When a free-standing (-111) slab of monoclinic (P21/c) ZrO2 with 6 cation layers (with 2 H2O taken up on each face, doped with 1 Ti for Zr per 44 Å² cell, dopants in the second cation layer) is calculated with one-shot HSE06 on r2SCAN+rVV10 orbitals and geometries (remark: not checked against measurements), the dopant formation energy with rutile TiO2 as source and monoclinic ZrO2 as sink is 0.448 eV per Ti.

When a free-standing (001) film of 6 cation layers cut from antipolar orthorhombic (Pbca) Hf0.5Zr0.5O2 (indexed on a 10.0 × 5.2 × 5.1 Å cell, Hf and Zr in alternate planes, bare, doped with 1 Ti for Hf per 53 Å² cell, dopants in the second cation layer) is calculated with PBEsol on r2SCAN+rVV10 geometries (remark: not checked against measurements; includes a lasting rearrangement of the host), the dopant formation energy with rutile TiO2 as source and monoclinic HfO2 as sink is 0.209 eV per Ti and the doping-induced shift of the dopant-side vacuum level relative to the far-side vacuum level is 0.71 eV.